In2AlN2As in P3m1, No. 156, H_i^0, 24 atoms per supercell
functional: LDA
average DOS within approximately ±0.4 eV of the Fermi level: 0.110 states/eV per atom

RuRh2Co2Al5(010) slab in Cm, No. 8, slab thickness = 4.1 Å
functional: r2SCAN+rVV10
remark: doubtful: it includes the strain energy of another functional's geometry
surface energy γ: 2.51 J m-2

TlCuBiCl6 in C2, (100) surface, 10.4 Å film
functional: GGA-PBEsol
conduction band minimum below the vacuum level: 6.36 eV

K2HSBr in P2_1/m, No. 11, Va_S^0, 40 atoms per supercell
functional: HSE06
theoretical largest gap near E_F: 4.106 eV
theoretical ε(lowest unoccupied) − ε(highest occupied): 4.106 eV

orthorhombic CsAgCl2(001) slab, slab thickness = 11.1 Å
functional: GGA-PBEsol
theoretical band gap: 2.69 eV
measured: CsAgCl2 (Cmcm): optical gap = 4.38 eV (powder, indirect, microcrystals grown with NaCl additive (Na/Ag = 0.5), Tauc plot)

Li2ZnSi in P63/mmc, (0001) surface, 12.2 Å film
functional: r²SCAN
electron work function: 2.24 eV

calcium peroxide (CaO2) in C2/c, No. 15, Y_Ca, with 12.5% yttrium
functional: DD-r2SCANH
total spin magnetic moment of the cell: 1 μ_B
largest single-site spin moment (m_max): 0.261 μ_B

Sc6Al2CN in I4/mmm, No. 139, Ge_Al, on 1 of 6 sublattice sites
functional: PET-OMat-S (machine-learned potential)
substitution energy: -0.72 eV

NiSb7Te6 in C2/m, close pair
functional: SOGGA
remark: doubtful
energy of the pair relative to the two isolated defects: -0.060 eV

calcium orthostannate (Ca2SnO4) in Pbam, No. 55
functional: mBJ
theoretical largest gap near E_F: 4.946 eV
theoretical ε(lowest unoccupied) − ε(highest occupied): 4.946 eV
measured: band gap = 5.05 eV

Ir2Pt(0001) slab in P-3m1, No. 164, slab thickness = 6.7 Å
functional: HISS
remark: doubtful: it includes the strain energy of another functional's geometry
surface energy γ: 3.31 J m-2

CeRuSn(010) slab in C2/m, No. 12, slab thickness = 4.8 Å
functional: r²SCAN
average nearest-neighbor distance: 2.356 angstrom
geometric slab thickness excluding atomic radii: 3.113 angstrom
shortest interatomic contact: 2.165 angstrom

Ta3SiGe4 in P-43m, No. 215
functional: PET-OMat-S (machine-learned potential)
highest zone-center phonon frequency of the computed cell: 305.7 cm⁻¹

Mn6B2Si in Immm, No. 71, Ni_Mn (3-fold site), on 1 of 24 sublattice sites
functional: HSE06
average DOS within approximately ±0.4 eV of the Fermi level: 0.295 states/eV per atom
spin polarization P close to the Fermi level: -11.34 %
largest single-site spin moment (m_max): 2.993 μ_B

HfTa3V8 in P3m1, No. 156, neutral antisite vanadium on the Ta sublattice (next to 1 Hf, 3 Ta and 12 V), 36 atoms per supercell
functional: GGA-PBEsol
average DOS within approximately ±0.4 eV of the Fermi level: 1.176 states/eV per atom

MgNi2O4 in Cmcm, No. 63, Co_Ni, on 1 of 12 sublattice sites
functional: r²SCAN
lattice parameter a: 2.860 angstrom
lattice parameter b: 9.297 angstrom
c-axis length: 9.289 angstrom
average distance from the dopant site to its 6 nearest neighbors: 1.898 angstrom
ΔV/V (per-atom volumes): 0.126 %